Relaxed structures from a DFT study of a Ge dangling bond (backed by three O) near the interface of nitrided GeO2 on Ge(001)

They can include metastable forms and reference structures, such as a clean host or a free molecule. Learned potentials proposed many of the starting structures, and made any amorphous part.

A reaction's end (Ge125H5N8O57, net moment 1 μB), relaxed in HSE06:
195
Lattice="11.3532 0 0 0 11.3532 0 0.4159 -0.037 28.0251" pbc="T T T"
O 5.553 0.029 0.191
O 5.668 5.475 0.215
O 0.17 6.209 0.226
Ge 6.967 6.555 0.794
Ge 4.534 10.044 0.789
Ge 1.194 0.94 0.861
Ge 4.493 4.405 1.019
Ge 1.519 7.095 1.042
Ge 10.658 10.588 0.968
Ge 9.565 3.565 1.074
Ge 7.714 1.932 1.22
Ge 5.902 8.45 2.076
Ge 0.175 2.727 2.227
Ge 2.959 11.27 2.245
Ge 8.805 0.067 2.328
Ge 8.636 5.531 2.254
Ge 0.172 8.689 2.273
Ge 5.821 2.857 2.396
Ge 2.962 5.68 2.392
Ge 10.071 7.104 3.558
Ge 7.321 9.874 3.557
Ge 4.379 1.359 3.664
Ge 1.546 4.18 3.676
Ge 4.451 7.154 3.667
Ge 10.156 1.431 3.824
Ge 7.228 4.275 3.824
Ge 1.62 9.919 3.793
Ge 0.129 5.665 5.025
Ge 5.865 11.284 5.013
Ge 2.974 2.784 5.104
Ge 5.82 5.734 5.149
Ge 3.045 8.5 5.149
Ge 8.679 8.482 5.056
Ge 0.2 -0.008 5.189
Ge 8.685 2.843 5.174
Ge 7.252 1.362 6.491
Ge 4.393 4.246 6.498
Ge 10.098 4.289 6.536
Ge 1.583 7.038 6.484
Ge 7.26 7.13 6.543
Ge 4.463 9.931 6.528
Ge 10.099 9.895 6.514
Ge 1.587 1.412 6.59
Ge 5.827 2.808 7.883
Ge 2.984 5.642 7.943
Ge 8.679 5.7 7.933
Ge 0.176 8.469 7.902
Ge 3.026 11.331 7.942
Ge 8.677 11.325 7.929
Ge 0.151 2.853 7.961
Ge 5.843 8.519 7.977
Ge 4.423 1.408 9.335
Ge 7.238 4.256 9.291
Ge 10.109 7.095 9.348
Ge 1.604 9.877 9.33
Ge 10.073 1.418 9.372
Ge 1.576 4.241 9.384
Ge 4.404 7.074 9.376
Ge 7.273 9.934 9.371
Ge 5.838 0.006 10.746
Ge 0.173 11.296 10.721
Ge 3.004 2.798 10.762
Ge 8.623 2.883 10.751
Ge 5.843 5.638 10.761
Ge 0.163 5.687 10.766
Ge 2.993 8.49 10.821
Ge 8.689 8.501 10.76
Ge 1.601 1.331 12.145
Ge 7.175 1.48 12.158
Ge 4.425 4.206 12.178
Ge 10.046 4.325 12.163
Ge 1.556 7.057 12.245
Ge 7.274 7.077 12.169
Ge 4.468 9.934 12.193
Ge 10.118 9.896 12.171
Ge 8.655 0.054 13.425
Ge 11.453 2.784 13.405
Ge 3.021 5.591 13.589
Ge 5.89 8.493 13.598
Ge 3.062 11.334 13.629
Ge 5.75 2.802 13.703
Ge 8.674 5.754 13.679
Ge 11.458 8.456 13.675
Ge 10.026 1.447 14.85
Ge 1.501 4.097 14.841
Ge 7.327 10.036 14.904
Ge 7.265 4.236 14.998
Ge 4.453 7.048 14.972
Ge 1.629 9.883 14.972
Ge 4.346 1.373 15.243
Ge 9.963 7.211 15.277
Ge 11.533 0.067 16.136
Ge 0.32 5.706 16.209
Ge 8.709 2.849 16.34
Ge 2.752 8.136 16.323
Ge 6 5.795 16.384
Ge 2.478 2.542 16.5
O 1.661 6.785 16.519
Ge 9.012 9.26 16.509
Ge 5.94 11.275 16.488
O 7.198 7.022 16.904
N 1.185 1.313 17.16
H 9.646 3.688 17.202
N 10.432 10.287 17.155
O 4.965 10.137 17.44
O 11.511 4.779 17.734
Ge 7.202 1.59 17.769
O 5.292 5.276 17.916
O 5.691 2.525 17.979
N 2.91 3.6 18.005
O 3.166 8.23 18.028
N 8.063 9.368 18.127
Ge 7.298 7.76 18.504
Ge 4.654 3.789 18.568
Ge 4.527 9.021 18.713
Ge 1.521 0.63 18.802
Ge 1.503 4.454 18.824
Ge 11.06 9.622 18.764
O 1.335 10.242 18.762
O 11.176 7.889 18.899
O 3.184 0.918 19.19
O 5.718 7.856 19.188
N 8.15 1.12 19.313
O 8.326 6.781 19.47
Ge 8.386 10.615 19.499
O 1.844 5.984 19.582
O 8.57 3.995 19.807
O 10.009 10.223 20.033
O 0.428 0.954 20.11
O 0.836 3.607 20.182
Ge 0.473 6.887 20.182
O 4.123 9.734 20.238
O 4.813 3.818 20.31
Ge 3.897 0.049 20.533
Ge 8.429 2.427 20.622
Ge 8.86 5.56 20.553
O 5.362 0.945 20.699
O 7.202 10.114 20.66
O 10.549 5.885 20.846
Ge 11.597 2.319 21.155
Ge 5.371 2.548 21.383
O 1.173 7.858 21.441
O 9.9 2.331 21.583
O 7.077 2.679 21.75
O 2.822 0.156 21.888
O 7.979 5.599 22.071
O 8.383 8.367 22.421
Ge 7.361 9.855 22.392
O 1.214 2.297 22.621
O 4.178 2.592 22.682
Ge 2.772 1.554 22.931
Ge 7.531 6.987 23.025
O 5.805 7.351 22.988
O 8.356 11.225 23.014
Ge 1.572 7.463 23.078
O 1.695 5.698 23.294
O 5.182 10.831 23.345
O 3.147 8.124 23.498
H 4.432 10.245 23.495
O 11.631 8.31 23.911
Ge 4.558 7.335 24.199
H 5.598 10.996 24.205
O 2.895 0.931 24.544
O 4.238 5.659 24.576
Ge 8.609 -0.009 24.732
Ge 2.572 5.16 24.741
O 7.825 6.832 24.716
O 9.397 1.496 25.146
H 7.26 4.07 25.125
Ge 11.099 9.352 25.198
O 9.419 9.855 25.213
O 2.656 3.503 25.274
O 0.464 10.949 25.251
O 6.968 -0.032 25.453
N 8.156 4.177 25.577
O 10.397 5.865 25.708
O 4.939 8.191 25.684
Ge 2.046 0.057 25.787
Ge 8.654 5.87 25.884
O 1.846 6.261 25.869
O 2.756 9.848 26.051
O 5.014 1.855 26.171
Ge 8.909 2.725 26.319
Ge 3.441 2.566 26.578
Ge 11.666 6.636 26.587
O 11.393 8.371 26.62
Ge 6.368 0.934 26.806
Ge 3.912 8.879 26.943
N 2.248 1.26 27.14
O 10.214 3.371 27.309
N 7.757 1.871 27.434
O 8.342 6.769 27.358
H 10.48 10.264 27.626
O 3.067 7.636 27.843
O 3.749 3.692 27.873

A reaction's end (Ge125H5N8O57, net moment 1 μB), relaxed in HSE06:
195
Lattice="11.3532 0 0 0 11.3532 0 0.4159 -0.037 28.0251" pbc="T T T"
O 5.133 0.348 0.131
O 5.623 5.5 0.222
O 0.156 6.212 0.219
H 7.535 9.526 0.463
Ge 4.549 10.117 0.719
Ge 6.978 6.516 0.761
Ge 1.237 0.915 0.867
Ge 4.464 4.408 1.025
Ge 10.66 10.604 0.99
Ge 9.558 3.559 1.074
Ge 1.501 7.089 1.055
Ge 7.695 1.935 1.219
Ge 6.514 8.874 1.44
Ge 0.197 2.728 2.206
Ge 8.605 5.506 2.286
Ge 0.147 8.679 2.279
Ge 2.969 11.203 2.279
Ge 8.831 0.107 2.373
Ge 5.801 2.851 2.397
Ge 2.945 5.68 2.413
Ge 10.055 7.086 3.565
Ge 7.349 9.882 3.551
Ge 4.371 1.337 3.665
Ge 1.541 4.167 3.685
Ge 10.185 1.473 3.834
Ge 7.208 4.245 3.85
Ge 4.396 7.096 3.767
Ge 1.594 9.89 3.817
Ge 0.119 5.65 5.032
Ge 5.856 11.257 5.006
Ge 2.969 2.764 5.108
Ge 8.668 8.465 5.058
Ge 8.684 2.834 5.195
Ge 5.817 5.702 5.193
Ge 3.011 8.488 5.197
Ge 0.19 11.344 5.196
Ge 7.251 1.332 6.491
Ge 4.378 4.211 6.525
Ge 1.555 7.012 6.517
Ge 4.457 9.921 6.541
Ge 10.086 9.886 6.517
Ge 1.585 1.399 6.603
Ge 10.092 4.283 6.556
Ge 7.257 7.121 6.56
Ge 5.831 2.779 7.896
Ge 0.158 8.464 7.919
Ge 8.675 11.312 7.94
Ge 0.15 2.844 7.972
Ge 2.979 5.626 7.961
Ge 8.679 5.697 7.952
Ge 5.839 8.511 7.988
Ge 3.028 11.324 7.957
Ge 7.237 4.243 9.297
Ge 1.602 9.868 9.339
Ge 4.424 1.394 9.356
Ge 10.073 1.407 9.38
Ge 1.573 4.227 9.402
Ge 4.403 7.063 9.386
Ge 10.104 7.09 9.372
Ge 7.272 9.924 9.384
Ge 0.177 11.289 10.73
Ge 5.843 -0.005 10.763
Ge 3.008 2.79 10.777
Ge 8.628 2.877 10.759
Ge 5.846 5.628 10.769
Ge 0.167 5.681 10.782
Ge 2.995 8.482 10.83
Ge 8.686 8.498 10.779
Ge 1.605 1.323 12.157
Ge 7.182 1.476 12.167
Ge 4.429 4.2 12.188
Ge 10.049 4.318 12.173
Ge 7.274 7.069 12.18
Ge 4.471 9.924 12.205
Ge 10.123 9.892 12.182
Ge 1.564 7.051 12.258
Ge 8.666 0.056 13.436
Ge 11.461 2.782 13.415
Ge 3.032 5.588 13.602
Ge 5.895 8.486 13.61
Ge 3.07 11.328 13.64
Ge 5.758 2.799 13.71
Ge 8.68 5.752 13.687
Ge 11.467 8.453 13.684
Ge 10.039 1.447 14.864
Ge 1.513 4.091 14.852
Ge 7.34 10.032 14.906
Ge 7.27 4.237 15.003
Ge 4.463 7.043 14.989
Ge 1.638 9.88 14.983
Ge 4.36 1.369 15.249
Ge 9.977 7.203 15.284
Ge 11.552 0.071 16.149
Ge 0.334 5.699 16.222
Ge 8.72 2.858 16.343
Ge 2.76 8.133 16.334
Ge 6.013 5.792 16.402
Ge 2.496 2.539 16.51
O 1.668 6.784 16.541
Ge 9.036 9.258 16.501
Ge 5.959 11.276 16.493
O 7.221 7.012 16.92
N 1.209 1.309 17.178
H 9.65 3.699 17.211
N 10.449 10.289 17.166
O 4.975 10.154 17.458
O 11.525 4.772 17.748
Ge 7.216 1.6 17.767
O 5.316 5.271 17.939
O 5.701 2.516 18.008
N 2.926 3.598 18.014
O 3.184 8.227 18.038
N 8.078 9.381 18.111
Ge 7.321 7.774 18.508
Ge 4.667 3.787 18.585
Ge 4.544 9.023 18.717
Ge 1.548 0.624 18.818
Ge 1.518 4.447 18.836
Ge 11.088 9.614 18.766
O 1.362 10.235 18.768
O 11.198 7.882 18.897
O 3.21 0.913 19.221
O 5.74 7.865 19.195
N 8.179 1.139 19.307
O 8.357 6.833 19.502
Ge 8.426 10.636 19.462
O 1.864 5.976 19.592
O 8.574 4.026 19.826
O 10.029 10.216 20.032
O 0.457 0.937 20.13
O 0.858 3.592 20.192
Ge 0.494 6.883 20.185
O 4.81 3.811 20.329
O 4.153 9.727 20.253
Ge 3.925 0.044 20.561
Ge 8.446 2.448 20.623
Ge 8.875 5.59 20.571
O 7.221 10.135 20.602
O 5.392 0.936 20.745
O 10.57 5.879 20.845
Ge 11.619 2.307 21.168
Ge 5.384 2.552 21.405
O 1.168 7.854 21.451
O 9.917 2.325 21.581
O 7.094 2.698 21.751
O 2.876 0.128 21.931
O 8.013 5.677 22.093
Ge 7.268 9.984 22.326
H 5.072 9.43 22.414
O 8.15 8.493 22.55
O 1.235 2.273 22.633
O 4.197 2.574 22.707
O 5.626 10.046 22.908
Ge 2.792 1.533 22.959
O 5.714 7.198 23.003
Ge 7.449 7.001 23.071
Ge 1.526 7.445 23.099
O 8.175 11.267 23.082
O 1.606 5.677 23.317
O 3.11 8.075 23.501
O 11.589 8.322 23.902
Ge 4.492 7.282 24.241
O 2.93 0.909 24.567
O 4.165 5.6 24.594
O 7.828 6.824 24.74
Ge 2.492 5.147 24.763
Ge 8.52 11.312 24.799
H 7.323 4.009 24.984
O 9.374 1.435 25.175
Ge 11.078 9.365 25.197
O 9.391 9.837 25.177
O 2.53 3.498 25.317
O 0.459 10.956 25.252
N 8.204 4.118 25.464
O 10.436 5.844 25.643
O 6.938 11.267 25.585
O 4.907 8.108 25.724
Ge 2.056 0.026 25.791
Ge 8.695 5.798 25.828
O 1.839 6.322 25.869
O 5.038 2.063 26.04
O 2.677 9.784 26.081
Ge 8.896 2.697 26.314
Ge 3.428 2.583 26.566
Ge 11.643 6.648 26.583
O 11.334 8.376 26.623
Ge 6.28 1.042 26.759
Ge 3.892 8.867 26.947
N 2.29 1.225 27.145
O 10.184 3.38 27.304
N 7.706 1.911 27.439
O 8.444 6.576 27.369
H 10.474 10.278 27.651
O 3.71 3.681 27.9
O 3.096 7.632 27.908
